First-principles data

Formula	Method	Remark	Activation energy for penetration of the sheet from its lowest-energy site [eV]
lone palladium adatom on suspended monolayer 1H-TaS2 with a tantalum monovacancy	r2SCAN+rVV10 on rev-vdW-DF2 geometries	not checked against measurements; leaving the opening costs more; noisy, as this method makes the sheet falsely magnetic	2.46
one tungsten atom on an unsupported, defect-free monolayer of GaSe	r2SCAN+rVV10	not checked against measurements; the top is a crossing of two electronic states	3.56